Simulation summary

Q: What does PBEsol ΔSCF on r²SCAN+rVV10 geometries give for an F atom (in C5HF6O2; bonded to C, and to Hf of the surface) of reacted hexafluoroacetylacetone (enol) (split into C5HF6O2 (on Hf) and H (on O)) on bare monoclinic HfO2(-111) (coverage 0.76 per nm²) (remark: not checked against measurements; other products may be lower)?
A: The F 1s binding energy shift with respect to F bonded to C in Hhfac vapor, average of 3 like atoms is -0.88 eV.

Task: estimate the HSE06 ΔSCF on r²SCAN+rVV10 geometries result for an F atom (in ClF; bonded to Cl) of reacted ClF3 (split into ClF (on La) and 2 × F (on La)) on pristine (0001) facet of hexagonal-phase La2O3 (coverage 0.83 per nm²) (remark: not checked against measurements; other products may be lower; a little less sure, as it converged slowly).
Answer: F 1s CLS relative to gas-phase ClF3 (F bonded to Cl, averaged over 3 atoms) -3.10 eV

Task: estimate the r²SCAN ΔSCF on r²SCAN+rVV10 geometries result for an F atom (bonded to 3 Ta of the surface; one of 2 alike) of reacted XeF2 (split into Xe (with no bond to the surface) and 2 × F (on Ta)) on adsorbate-free Ta(110) (coverage 0.81 per nm²) (remark: not checked against measurements; other products may be lower).
Answer: F 1s binding energy shift relative to F bonded to Xe in gas-phase XeF2 (work function of the adsorbate-free surface added) -1.05 eV, F 1s BE shift, initial-state part (adsorbate-free surface WF added, reference: F bonded to Xe in gas-phase XeF2) 1.74 eV and electronic relaxation part of the work-function-corrected fluorine 1s XPS shift vs. F attached to Xe in XeF2 vapour (Φ of the adsorbate-free surface added) -2.79 eV

Q: What does HSE06 ΔSCF on r²SCAN+rVV10 geometries give for an F atom (in a molecule with no bond to the surface; bonded to Cl; accepting 2 H bonds from O; one of 2 alike) of intact adsorbed ClF3 on hydroxylated α-Al2O3(0001), with 15.3 bridging OH per nm² (coverage 0.73 per nm²) (remark: not checked against measurements; less sure, as electrons probably drifted into a level that the hole pulls down)?
A: The F 1s chemical shift referenced to F bonded to Cl in gas-phase ClF3 (F–Cl 1.71 Å) is -2.92 eV.

Q: What does RPBE ΔSCF on r²SCAN+rVV10 geometries give for an F atom (bonded to W, and to Al of the surface; one of 3 alike) of intact adsorbed WF6 on adsorbate-free Al(111) (coverage 0.91 per nm²) (remark: not checked against measurements; partly dissociated, with a bond stretched by over 18%; at best metastable, as a reacted form is lower)?
A: The F 1s binding energy shift relative to F bonded to W in gas-phase WF6 (work function of the adsorbate-free surface added) is -4.15 eV.